Q: What does DFT (PBEsol) give for ZnAu (space group P$\bar{3}$m1) (3/3 superlattice)?
A: The N(E) within ~0.4 eV of E$_F$ is 0.302 states/eV per atom, the ħω_p (directional average) is 7.909 eV, the bare in-plane plasma frequency ω$_p$,ab is 8.493 eV, the ħω_p,c is 6.587 eV, the ρ × λ (directional average) is 9.211 10⁻¹⁶ Ω m² and the product of resistivity and electron mean free path in the ab plane is 7.864 10⁻¹⁶ Ω m².

Task: estimate the DFT (PBEsol) result for HfTi3Sn8 (space group P422).
Answer: N(E) within ~0.4 eV of E$_F$ 0.779 states/eV per atom, Voigt–Reuss–Hill shear modulus 28.71 GPa, E$_{Hill}$ 75.24 GPa, highest Gamma-point phonon wavenumber of the calculated cell 272.3 1/cm, Poisson's ratio (Voigt–Reuss–Hill average) 0.310 and longitudinal wave velocity of the polycrystalline aggregate 3.632 km s⁻¹

Task: estimate the r²SCAN+SOC result for Sc$_6$As$_2$PS$_3$ (space group C2/m).
Answer: N(E) within ~0.4 eV of E$_F$ 0.390 states/eV per atom

Q: What does r²SCAN+SOC give for TaNbCo4Al6 (space group I4/mmm)?
A: The N(E) within ~0.4 eV of E$_F$ is 0.485 states/eV per atom.